Simulation summary

polar Pca2₁ phase of ZrO₂ with 12.5 cat.% Ti, film constrained in plane to the (111) net of the polar phase, biaxially strained by +2%, own lowest-energy orientation, alloy modeled by one Zr₂₈Ti₄O₆₄ SQS
functional: r²SCAN
remark: not checked against measurements; the polar phase is strongly distorted; the best-oriented polar phase is strongly distorted
energy above the polar Pca2_1 film: 0.0 meV per formula unit

B on Si's site with added H near the interface of SiO2 on Si0.75Ge0.25(001) strained to Si, 3.5 Å from interface 1 on the Si₀.₇₅Ge₀.₂₅ side
functional: HSE
remark: one site in one model
net magnetic moment (spin only) in charge state -1: 1 Bohr magnetons
max. Hirshfeld spin per atom (Ge, q = -1): 0.33 Bohr magnetons

HfO2 [Pca21], Mg on Hf's site next to Ta on Hf's site, charge -2, spin 1/2, about C1 symmetry
functional: PBEsol on HSE06 geometries
remark: the electron may be partly the host's own
sum of Hf atomic spin populations: 0.13 electrons
sum of Mg atomic spin populations: 0.00 electrons
sum of O atomic spin populations: 0.27 electrons
sum of Ta atomic spin populations: 0.60 electrons

Si–Si bond rupture on H₂O attack in aqueous medium (silicon represented by the cluster Si(OH)₃–Si(SiH₃)₃), model with 3 extra explicit waters, reacting associatively in pure water
functional: LC-ωPBE-D3(BJ)/SMD//B3LYP-D4
remark: this method missed its lab check; the change with temperature is unreliable
log10 of the Eyring rate constant per bond (s⁻¹) in pure water at 80 °C: -0.7
log10 of the Eyring rate constant per bond (s⁻¹) in pure water at 160 °C: 0.3

wet-etch step in which OH⁻(aq) cleaves the Si-Si bond of SiH₃-SiH₃ (cluster model of Si), 1 additional explicit water molecule(s), etchant 1 mol/L, associative pathway
functional: PBE0-D3(BJ)/SMD//B3LYP-D4
remark: this method missed its lab check; with so few waters the separated reactants lie too high, so the etchant seems too reactive
relative free energy of the product complex (PC) at 25 °C, with the sum of the isolated reactants set to zero: -69.4 kJ mol⁻¹

a-InZnO (In:Zn = 2:1), In atom (bonded to 4 O and 1 H; to 4 O without the defect; 2.07 Å from the defect) at an O vacancy holding one H (charge -1; as H on metal; the missing O was bonded to 3 In; nearest metals In at 1.7 Å, In at 2.3 Å, In at 2.5 Å, In at 3.0 Å and In at 3.0 Å)
functional: r²SCAN
remark: not checked against measurements; a learned potential made the glass; the structure isn't a minimum in HSE06; it may ionize in a larger cell; metals trap two of the electrons, and in HSE06 such forms are almost never as stable as charge +1; without the cell's charged background, about 0.2 eV higher per unit of positive charge; with the core hole its sign may differ
In 1s XPS binding energy shift (initial-state approximation) referenced to the mean of all In sites in the defect-free film: 0.30 eV
initial-state chemical shift of the In 1s XPS binding energy from the same atom's defect-free value: -0.28 eV

Ir(111) with a quarter monolayer of O adsorbed at fcc hollows in a (2×2) pattern, surface O atom (bonded to Ir, and to C of the adsorbate; 0.9 Å above the adsorbate-free surface's top heavy atom) beside intact adsorbed CF3, coverage 0.98 × 10¹⁴ cm⁻²
functional: r2SCAN+rVV10
remark: a bond of the surface opens
bond distance R(O–Ir): 2.08 Å
O–C(ads) bond length: 1.27 Å

La₂Hf₂O₇ glass, reaction Hf-O + NH3 → Hf-NH2 + H-O of one molecule with one Hf-O bond, at one 1.99 Å bond picked for a low product, with the attacked Hf bonded to 5 O, and the leaving O to 2 Hf and 2 La at angles of 95°, 124° and 127° to the bond, at the transition state
functional: r2SCAN+rVV10
remark: a learned potential made the glass; other bonds change too; the attacked bond doesn't fully break; a higher saddle may lie on the way
Bader atomic charge Q of the attacked hafnium centre: 2.54 e
q_Bader(leaving O): -1.35 e
Bader charge q of the N from the incoming molecule: -1.48 e
net Bader charge on the transferring H: 0.54 e